Calculated properties

[r²SCAN + dilute-defect thermodynamics] HfSi (hafnium monosilicide) (space group Pnma), off-stoichiometric, +0.2 at.% Si (remark: this method missed its lab check on diffusion in compounds; a lower path may exist): effective activation energy at 300 °C of diffusion by the Hf vacancy, formation plus migration (along a) = 4.62 eV, effective activation energy at 300 °C of diffusion by the Si antisite-vacancy pair, formation plus migration (along a) = 4.18 eV, effective activation energy at 300 °C of diffusion by the divacancy, formation plus migration (along a) = 6.08 eV, effective activation energy at 300 °C of diffusion by the Hf interstitial, formation plus migration (along a) = 11.61 eV
[r²SCAN + dilute-defect thermodynamics] Hf2Si (space group I4/mcm), 0.2 at.% excess Hf (remark: this method missed its lab check on diffusion in compounds): effective activation energy at 300 °C of diffusion by the Hf vacancy, formation plus migration (in the basal plane) = 7.13 eV
[RPBE + dilute-defect thermodynamics] HfSi2 (hafnium disilicide) (space group Cmcm), off-stoichiometric, +0.2 at.% Si (remark: the same calculation in r2SCAN missed its lab check on diffusion in compounds; a lower path may exist): effective activation energy at 300 °C of diffusion by the Hf vacancy, formation plus migration (along b) = 5.88 eV, effective activation energy at 300 °C of diffusion by the Hf interstitial, formation plus migration (along b) = 10.27 eV